DD-r2SCANH with spin-orbit coupling predicts that rhombohedral ScInSe2 (R-3m) has a minimum direct energy gap less the fundamental gap with the dielectric-dependent hybrid DD-r²SCANH of 0.70 eV.

DD-r2SCANH with spin-orbit coupling gives rhombohedral LuInSe2 (R-3m) a minimum direct energy gap less the fundamental gap with the dielectric-dependent hybrid DD-r²SCANH of 1.25 eV.